LaBi3In4O12 (Pm) by AM05 (remark: doubtful: it includes the strain energy of another functional's geometry) → ΔE_mix vs. Pnma LaInO3 and Pnma BiInO3 1.618 meV atom⁻¹